Computed values

| Compound | Symmetry | Theory | Theoretical band gap [eV] | measured |
|---|---|---|---|---|
| Mn2AlHf2N5 | R3m | HSE06 | 2.37 | - |
| Al2S3 (aluminum sulfide) | R-3c | HSE06 | 3.40 | Al2S3 (wurtzite): band gap 4.1 eV (298 K) |
| Hf7Be2O16 | Fm-3m | r2SCAN | 2.81 | - |
| BaSnF6 | R-3 | HSE06 | 7.85 | - |
| Ti2PoO6 | Pbcn | r²SCANh | 3.70 | - |
| Hf7PtBa8O24 | P-3m1 | r²SCAN+rVV10 | 3.08 | - |
| Al2HgTe4 | I-4 | DD-r²SCANH with spin-orbit coupling | 1.85 | - |
| BiNa3Se3 | P2_13 | DD-r²SCANH with spin-orbit coupling | 2.31 | - |